Calculated properties

film of monoclinic Ga2O3(100) on chalcopyrite AgGaTe2(103)
functional: r²SCAN+rVV10
separation work: 0.365 J/m2
minimum distance across the interface d_min: 1.95 Å
dipole potential step across the interface: -0.246 eV

P-421c Pd4Se(001) on Fm-3m LaMg3(100)
functional: r²SCAN+rVV10
separation work: 3.91 J/m2
minimum distance across the interface d_min: 2.55 Å
work function difference (Pd4Se minus LaMg3): 1.60 eV

film of fcc Pt(100) on orthorhombic SrRuO3(010)
functional: r²SCAN+rVV10
separation work: 2.50 J/m2
minimum distance across the interface d_min: 2.01 Å
work function difference (Pt minus SrRuO3): 1.05 eV

Cmcm BaZnOS(010) on R-3c AlF3(11-20)
functional: r²SCAN+rVV10
separation work: 0.685 J/m2
minimum distance across the interface d_min: 2.48 Å
dipole potential step across the interface: -1.23 eV